First-principles data

Calculations on NbMoCN (P-6m2) with PET-OMat-S (machine-learned potential) yield a wavenumber of the lowest-lying optical phonon at the Brillouin zone centre (negative if imaginary) of 108.9 cm-1.
With PBEsol, we obtain for ordered ZnS0.8Te0.2 (No. 156) (-1% uniaxial strain along [1-100]) a wavenumber of the lowest-lying optical phonon at the Brillouin zone centre (negative if imaginary) of 22.31 cm-1.